HSE predicts that Ba₂Nb₂O₇ (space group C2/m) (pressure: 16 GPa) has a calculated energy band gap of 4.1 eV.
MACE-MPA-0 (machine-learned potential) gives pyrite-type MgO₂ (-3% uniaxial deformation along [001]) an elastic strain energy of 4.227 meV per atom and a longitudinal stress in uniaxial tension (+) or compression (−) of -4.570 GPa.
SOGGA predicts that Ba₃Mg₂As₄ (space group C2/m) (pressure: 4.5 GPa) (remark: without LO-TO splitting) has a highest phonon wavenumber at q = 0 (without LO–TO splitting) of 299 cm⁻¹.
SG4 gives vacancy-ordered double perovskite Rb₂TiCl₆ (space group Fm3̄m) an ε_∞ (isotropic average) of 3.374, a n_∞ (orientational average) of 1.837 and a Δn (n_e − n_o) of 0.000.
GGA-PBEsol predicts that Ga4S4TeSe (space group Imm2) (on the lattice of Al4S4TeSe) has an ε_s of 9.
PET-OMat-S (machine-learned potential) predicts that Hf4ZrRh (space group P4/mmm) has a ΔE_f of -0.3 eV per atom.
r²SCAN gives ordered AgGaTe₁.₅S₀.₅ (space group C2) an atomic volume of 28 Å^3/atom.
SevenNet-l3i5 (machine-learned potential) predicts that NaAgO₂ (space group C2/c) has a lowest zone-centre optic mode frequency (negative when imaginary) of 104.1 cm⁻¹.
LDA gives SrCaNBr (space group P-3m1) a bulk modulus B of 63 GPa.
r²SCAN predicts that InGa4P5 (space group I-4m2) has an atomic volume of 21 Å^3/atom.
LDA gives ZnAl₄Sb₄S (space group R3m) ([0001], [11̄00] shear strain component = +1.12%) a calculated energy band gap of 0.3 eV.
GGA-PBEsol predicts that La₆Zn₄AlSi (space group I4/mmm) has a ΔE_f of -0.3 eV per atom.
HSEsol gives ordered Mg₀.₅Cd₀.₅S₀.₂₅Te₀.₇₅ (space group Cm) (remark: without LO-TO splitting) a highest phonon wavenumber at q = 0 (without LO–TO splitting) of 290 cm⁻¹.
r²SCAN gives ordered In₀.₇₅Al₀.₂₅P₀.₂₅As₀.₇₅ (space group R3m) (+3% [11̄00] uniaxial strain, lateral dimensions fixed) a calculated energy band gap of 0.5 eV.
HSEsol predicts that BaMgAu₂In₂ (space group P3̄m1) (remark: without LO-TO splitting) has a highest phonon wavenumber at q = 0 (without LO–TO splitting) of 194 cm⁻¹.
GW (G0W0 from PBEsol) predicts that NbRu₂In (space group Fm3̄m) has a calculated energy band gap of 0.0 eV.
r²SCAN gives BaSr₂Tl₃S₃Cl₃ (space group Cm) (+1% equibiaxial strain in (001)) an elastic strain energy of 0.969 meV per atom and an average in-plane normal stress (+ tensile, − compressive) of 0.478 GPa.
HSE gives ordered Ga₀.₄In₀.₄Al₀.₂N (space group R3̄m) (keeping the Sc₂In₂AlN₅ lattice) an average nearest-neighbor distance ⟨d_NN⟩ of 2.213 Å and a mean Ga-site bond distance (CN = 6) of 2.198 Å.
Measurements on CdO (phase not stated) find a smallest direct gap of 2.28 eV (100 K, thermoreflectance). sX-LDA predicts that CdO (space group R3m) has a calculated smallest direct gap of 0.969 eV.
PBEsol+DMFT gives Hf₂MoN (space group Immm) a maximum dynamically screened moment of a d shell in the paramagnetic state of 0.193 μ_B, a largest instantaneous d-electron local moment of 1.783 μ_B and a quasiparticle mass renormalisation of 1.110.
Experimentally, unstrained InN (zincblende, F-43m) has a band gap of 0.61 eV (direct). HSE gives zinc-blende InN (+0.8% equibiaxial strain in (001)) a calculated smallest direct gap of 0.477 eV.
PET-MAD-S 1.6 (machine-learned potential) gives In₄GeP₂S (space group I4̄2m) a lowest zone-centre optic mode frequency (negative when imaginary) of 50.58 cm⁻¹.
LDA predicts that GaBiSe₄ (space group Cmmm) has a mean density of states in a window of roughly ±0.2 eV centred on E_F of 0.821 states/eV per atom.
HSE gives Ta₂WCo (space group Fm3̄m) (keeping the Ta₂WRu lattice) a lowest zone-centre optic mode frequency (negative when imaginary) of 143.8 cm⁻¹.
r²SCAN predicts that Ti₆Ga₂C (space group P4/mmm) (+1% uniaxial deformation along [001]) has a mean density of states in a window of roughly ±0.2 eV centred on E_F of 0.948 states/eV per atom, an elastic strain energy of 0.726 meV per atom and a longitudinal stress in uniaxial tension (+) or compression (−) of 1.504 GPa.
r²SCAN gives HfTi2In (space group P4/mmm) a ΔE_f of -0.2 eV per atom.
GGA-PBEsol predicts that MnP-type RuP has a mean density of states in a window of roughly ±0.2 eV centred on E_F of 0.535 states/eV per atom.
HSEsol predicts that Al5AsSb4 (space group R3m) (at 6 GPa) (remark: without LO-TO splitting) has a highest phonon wavenumber at q = 0 (without LO–TO splitting) of 401 cm⁻¹.
r²SCAN gives Rb₃TaSeTe₃ (space group R3m) (keeping the K₃TaSeTe₃ lattice) an average nearest-neighbor distance ⟨d_NN⟩ of 2.811 Å and a mean Rb-site bond distance (CN = 5) of 3.531 Å.
r²SCAN gives MgBe2Sb2 (space group P-3m1) a mean density of states in a window of roughly ±0.2 eV centred on E_F of 0.050 states/eV per atom.
r²SCAN gives KI₂ (space group R3̄m) a lowest zone-centre optic mode frequency (negative when imaginary) of 20.57 cm⁻¹, an ε_∞ (isotropic average) of 3.871 and a n_∞ (orientational average) of 1.968.
RS-DDH+SOC gives NaLiTiTeO6 (space group R3) a calculated energy band gap of 5.5 eV.